Simulation summary

Within r²SCAN, Sc2VPO8 (I-4m2) (at 6 GPa) (remark: doubtful: two programs disagree under PBEsol) is found to have an orientationally averaged effective hole mass (harmonic average) of 5.195 m₀.
Within GGA-PBEsol, Cd2Sn3O8 (C2/m) (remark: doubtful) is found to have an orientationally averaged effective hole mass (harmonic average) of 2.615 m₀.
Within GGA-PBEsol, the rubidium sodium zinc oxide RbNaZnO<sub>2</sub> (C2/c, No. 15) is found to have an orientationally averaged effective hole mass (harmonic average) of 1.418 m₀.
Within GGA-PBEsol, Li6PSe5Cl (F-43m) (remark: doubtful) is found to have an orientationally averaged effective hole mass (harmonic average) of 1.769 m₀.
the indium gallium sulfide InGaS<sub>3</sub> (P6<sub>1</sub>, No. 169) (under uniaxial strain of -4.5% in the [0001] direction, other dimensions fixed) was studied in GGA-PBEsol, where its orientationally averaged effective hole mass (harmonic average) equals 0.927 m₀, its strain energy equals 10.07 meV per atom and its σ<sub>uniaxial</sub> (tensile > 0) equals -2.964 GPa.
Within r²SCAN, ordered K<sub>0.5</sub>Na<sub>0.5</sub>BiTi<sub>2</sub>O<sub>6</sub> (Amm2, No. 38) (remark: doubtful) is found to have an orientationally averaged effective hole mass (harmonic average) of 1.526 m₀.
the strontium lead telluride SrPb<sub>2</sub>Te<sub>3</sub> (P-3m1, No. 164) was studied in SCAN, where its orientationally averaged effective hole mass (harmonic average) equals 0.253 m₀ and its median of the optical transition energies equals 3.053 eV.
Within r²SCAN, ordered In<sub>0.6</sub>Al<sub>0.4</sub>P<sub>0.6</sub>As<sub>0.4</sub> (R3m, No. 160) (-2.4% (0001) biaxial strain) is found to have an orientationally averaged effective hole mass (harmonic average) of 0.238 m₀, a strain energy of 14.12 meV per atom and an average in-plane stress (tensile positive) of -3.952 GPa.